compound & symmetry & functional & result \\
\hline
Ir$_3$NbHf$_4$ & I4/mmm, no. 139 & r²SCAN & distance between the nearest hafnium and iridium atoms 2.82 Å; distance between the nearest hafnium and niobium atoms 2.84 Å \\
Ni5Pt3 & Cmmm & r²SCAN & distance between the nearest nickel and platinum atoms 2.53 Å \\
Ni$_6$Y$_{12}$Ge & Im$\bar{3}$, no. 204 & r²SCAN & minimum Ni–Ni interatomic distance 2.35 Å; distance between the nearest yttrium and nickel atoms 2.65 Å; distance between the nearest yttrium and germanium atoms 3.44 Å \\
GaNa$_2$KI$_4$ & P2/m, no. 10 & r2SCAN+rVV10 & distance between the nearest sodium and iodine atoms 3.19 Å; distance between the nearest gallium and iodine atoms 3.34 Å; distance between the nearest potassium and iodine atoms 3.41 Å \\
CHKN$_4$O & P2$_1$/c, no. 14 & r2SCAN+rVV10 & distance between the nearest nitrogen and hydrogen atoms 1.05 Å; distance between the nearest carbon and oxygen atoms 1.26 Å; minimum N–N interatomic distance 1.30 Å; distance between the nearest potassium and oxygen atoms 2.69 Å \\
Sn$_4$Ir$_2$Ba$_3$ & C2/m, no. 12 & r²SCAN & distance between the nearest iridium and tin atoms 2.63 Å; distance between the nearest barium and iridium atoms 3.45 Å; distance between the nearest barium and tin atoms 3.56 Å \\
C$_{16}$H$_{12}$FNO$_5$S & P$\bar{1}$, no. 2 & r2SCAN+rVV10 & distance between the nearest carbon and hydrogen atoms 1.08 Å; distance between the nearest carbon and nitrogen atoms 1.16 Å; distance between the nearest carbon and oxygen atoms 1.21 Å; distance between the nearest carbon and fluorine atoms 1.34 Å; minimum C–C interatomic distance 1.38 Å; distance between the nearest oxygen and sulfur atoms 1.43 Å \\
TlCuSbSe3 & P21/m & r2SCAN+rVV10 & distance between the nearest copper and selenium atoms 2.44 Å; distance between the nearest antimony and selenium atoms 2.79 Å; distance between the nearest thallium and selenium atoms 3.25 Å \\
In$_3$YLa$_2$ & P4/mmm, no. 123 & r²SCAN & distance between the nearest yttrium and indium atoms 3.25 Å; distance between the nearest lanthanum and indium atoms 3.42 Å \\
Sn$_2$MnTi$_8$ & Immm, no. 71 & r²SCAN & distance between the nearest titanium and manganese atoms 2.31 Å; minimum Ti–Ti interatomic distance 2.78 Å; distance between the nearest titanium and tin atoms 2.90 Å \\
Mg$_2$ScCSb & P4/mmm, no. 123 & r²SCAN & distance between the nearest magnesium and carbon atoms 2.20 Å; distance between the nearest scandium and carbon atoms 2.29 Å; distance between the nearest scandium and antimony atoms 3.11 Å \\
NaTlCu2F8 & I422 & r2SCAN+U & distance between the nearest copper and fluorine atoms 1.90 Å; distance between the nearest thallium and fluorine atoms 2.27 Å; distance between the nearest sodium and fluorine atoms 2.36 Å \\